Compound	Space group	Case	Functional	Remark	Result	observed
AuZnSb	P63mc	-	DFT-HSE06	doubtful: it includes the strain energy of another functional's geometry	formation energy -0.05 eV/atom	-
Ag3Ni12Pd	P4/mmm	-	DFT-HSE06	doubtful: the cells may be in different spin or electronic states, so their differences needn't come from the stated change	magnetic moment per atom 0.61 μ_B/atom	-
ordered In0.1Ga0.1Al0.8As0.4P0.6	Pm	under biaxial strain of +1.5% in the (001) plane, other dimensions fixed	r2SCAN50	-	calculated bandgap 4.30 eV	-
phenacite-type germanium nitride	-	-	DFT-PBEsol	-	calculated lowest direct band-gap energy E_dir 1.981 eV	-
Bi2Sr3Se4Te2	R-3m	-	SevenNet-l3i5+D3(BJ) (machine-learned potential)	-	G_VRH 19.62 GPa; Hill-averaged Young's modulus 50.91 GPa; C11 69.30 GPa; C12 26.05 GPa; C13 32.54 GPa; C33 56.67 GPa	-
In3Co4Mg	P4/mmm	-	PBEsol+SOC	-	calculated bandgap 0.00 eV	-
Mn3Si (trimanganese silicide)	Pm-3n	-	DFT-PBEsol	-	ρ 7.468 g/cc; average distance from each atom to its closest neighbor 2.270 Å; cell length a 4.410 Å; mean distance between the manganese site and the 14 closest atoms 2.563 Å	Mn3Si (cubic, Fm-3m): density 6.6 g/cm³ (theoretical density)
La2SiO5 (lanthanum oxyorthosilicate)	C2/c	under biaxial strain of +3% in the (001) plane, other dimensions fixed	HSE12s	-	calculated lowest direct band-gap energy E_dir 5.708 eV	-